Simulation summary

Calculations on CaCl2-type calcium bromide with B3LYP yield a calculated E_g (direct) of 5.91 eV.